Computed values

crystal, symmetry, theory, result
K3Ta3V2O14, "P31m, no. 157", "r2SCAN, static, by perturbation theory", "zero-frequency second-order non-linear optical coefficient d of the powder 9.26 pm/V; zero-frequency NLO coefficient d for co-polarized fields, maximized over direction 12.09 pm/V"
LiAgBr2, "Pmc21, no. 26", "r2SCAN, static, by perturbation theory", "zero-frequency second-order non-linear optical coefficient d of the powder 0.71 pm/V; zero-frequency NLO coefficient d for co-polarized fields, maximized over direction 1.46 pm/V"
KSb3O4I2, "P1, no. 1", "r2SCAN, static, by perturbation theory", "zero-frequency second-order non-linear optical coefficient d of the powder 11.34 pm/V; zero-frequency NLO coefficient d for co-polarized fields, maximized over direction 18.11 pm/V"
Mo3O9·H2O, "Cm, no. 8", "r2SCAN, static, by perturbation theory", "zero-frequency second-order non-linear optical coefficient d of the powder 23.94 pm/V; zero-frequency NLO coefficient d for co-polarized fields, maximized over direction 35.17 pm/V"
NbSCl, "R3m, no. 160", "PBE, static, by perturbation theory", zero-frequency second-order non-linear optical coefficient d of the powder 194.86 pm/V; maximum static SHG coefficient for parallel polarizations 294.31 pm/V
HBO2, "R3, no. 146", "PBEsol, static, by perturbation theory", zero-frequency second-order non-linear optical coefficient d of the powder 1.26 pm/V; maximum static SHG coefficient for parallel polarizations 1.81 pm/V
Li10Ti2Si3O15, "Cmc21, no. 36", "r2SCAN, static, by perturbation theory", "zero-frequency second-order non-linear optical coefficient d of the powder 1.39 pm/V; zero-frequency NLO coefficient d for co-polarized fields, maximized over direction 3.39 pm/V"
RbBS2, R3m, "r2SCAN, static, by perturbation theory", "zero-frequency second-order non-linear optical coefficient d of the powder 6.32 pm/V; zero-frequency NLO coefficient d for co-polarized fields, maximized over direction 9.14 pm/V"
KVO2(OH)2, "Fdd2, no. 43", "r2SCAN, static, by perturbation theory", "zero-frequency second-order non-linear optical coefficient d of the powder 2.02 pm/V; zero-frequency NLO coefficient d for co-polarized fields, maximized over direction 3.59 pm/V"
Cs2LiAsO4, "Cmc21, no. 36", "r2SCAN, static, by perturbation theory", "zero-frequency second-order non-linear optical coefficient d of the powder 1.07 pm/V; zero-frequency NLO coefficient d for co-polarized fields, maximized over direction 1.56 pm/V"
ordered LiI0.5Cl0.5, "P3m1, no. 156", "r2SCAN, static, by perturbation theory", "zero-frequency second-order non-linear optical coefficient d of the powder 0.42 pm/V; zero-frequency NLO coefficient d for co-polarized fields, maximized over direction 0.93 pm/V"
Rb2PdH3Br3, P31m, "r2SCAN, static, by perturbation theory", zero-frequency second-order non-linear optical coefficient d of the powder 4.51 pm/V; maximum static SHG coefficient for parallel polarizations 8.62 pm/V
Sr2(TeO3)Br2, "P1, no. 1", "r2SCAN, static, by perturbation theory", "zero-frequency second-order non-linear optical coefficient d of the powder 2.12 pm/V; zero-frequency NLO coefficient d for co-polarized fields, maximized over direction 3.30 pm/V"
PbCO3, "R3m, no. 160", "r2SCAN, static, by perturbation theory", "zero-frequency second-order non-linear optical coefficient d of the powder 5.57 pm/V; zero-frequency NLO coefficient d for co-polarized fields, maximized over direction 8.12 pm/V"
BaGaH5, "R32, no. 155", "r2SCAN, static, by perturbation theory", "zero-frequency second-order non-linear optical coefficient d of the powder 0.63 pm/V; zero-frequency NLO coefficient d for co-polarized fields, maximized over direction 0.92 pm/V"
Si2B3ON5, "Cm, no. 8", "r2SCAN, static, by perturbation theory", "zero-frequency second-order non-linear optical coefficient d of the powder 4.15 pm/V; zero-frequency NLO coefficient d for co-polarized fields, maximized over direction 6.45 pm/V"
Na6TiSi2O9, Cmc21, "r2SCAN, static, by perturbation theory", "zero-frequency second-order non-linear optical coefficient d of the powder 0.71 pm/V; zero-frequency NLO coefficient d for co-polarized fields, maximized over direction 1.73 pm/V"
CsSb3O4I2, "P1, no. 1", "r2SCAN, static, by perturbation theory", "zero-frequency second-order non-linear optical coefficient d of the powder 14.78 pm/V; zero-frequency NLO coefficient d for co-polarized fields, maximized over direction 23.42 pm/V"
Pb2GeF6, "P31m, no. 157", "r2SCAN, static, by perturbation theory", "zero-frequency second-order non-linear optical coefficient d of the powder 1.34 pm/V; zero-frequency NLO coefficient d for co-polarized fields, maximized over direction 2.68 pm/V"
K3V5O14, "P31m, no. 157", "r2SCAN, static, by perturbation theory", zero-frequency second-order non-linear optical coefficient d of the powder 12.22 pm/V; maximum static SHG coefficient for parallel polarizations 16.74 pm/V
NaBi3O4Br2, "Amm2, no. 38", "r2SCAN, static, by perturbation theory", "zero-frequency second-order non-linear optical coefficient d of the powder 2.51 pm/V; zero-frequency NLO coefficient d for co-polarized fields, maximized over direction 3.56 pm/V"
TlVO2(TeO3), "Cc, no. 9", "r2SCAN, static, by perturbation theory", zero-frequency second-order non-linear optical coefficient d of the powder 5.55 pm/V; maximum static SHG coefficient for parallel polarizations 11.15 pm/V
RbGeH3, R3m, "r2SCAN, static, by perturbation theory", "zero-frequency second-order non-linear optical coefficient d of the powder 2.24 pm/V; zero-frequency NLO coefficient d for co-polarized fields, maximized over direction 2.95 pm/V"
RbZnVO4, "P31c, no. 159", "r2SCAN, static, by perturbation theory", "zero-frequency second-order non-linear optical coefficient d of the powder 3.92 pm/V; zero-frequency NLO coefficient d for co-polarized fields, maximized over direction 6.02 pm/V"